First-principles data

At the PET-OMat-S (machine-learned potential) level, rocksalt CdSe (+2.4% uniaxial strain parallel to [111]) shows a ΔE vs. the undeformed cell of 3.095 meV per atom and a uniaxial stress (tension positive) of 1.770 GPa.